Simulation summary

formula, space group, system, theory, mean radial shift ⟨Δr⟩ of the defect's first neighbours (negative if inward) [Å], maximum host-atom displacement [Å]
Al1 Ga1 In1 O6 Sc1, "R3, rhombohedral", "neutral indium-on-gallium antisite defect, 40-atom cell", DFT (PBEsol), 0.113, 0.167
Cu2SnMoS6, R3, "neutral Cu vacancy (3-fold site), 30-atom cell", DFT (PBE), -0.020, 0.201
yttrium ruthenium aluminum silicide (YRu3AlSi), "P-6m2, hexagonal", "neutral ruthenium-on-aluminum antisite defect, 36-atom cell", DFT (PBEsol), -0.007, 0.043
potassium cadmium phosphide (KCd4P3), "R-3m, rhombohedral", "neutral potassium vacancy, under -3% of biaxial strain in the (0001) plane, 32-atom cell", DFT (PBEsol), -0.034, 0.123
ordered ZnS0.5Se0.5, "P3m1, trigonal", "neutral zinc vacancy (next to 1 S and 3 Se), 36-atom cell", DFT (PBEsol), -0.173, 0.202
ordered TiSi0.75Ge0.25, "P2/m, monoclinic", "neutral silicon vacancy (site 2 of 3), 32-atom cell", DFT (PBEsol), -0.022, 0.077
Cu4 H1 N1, "P-42m, tetragonal", "neutral hydrogen vacancy, under +1.2% of biaxial strain in the (001) plane, 24-atom cell", DFT (PBEsol), -0.130, 0.130
ordered Sn0.5Ge1.5SiN4, "Pm, monoclinic", "neutral germanium vacancy (site 2 of 3), 28-atom cell", DFT (PBEsol), -0.084, 0.248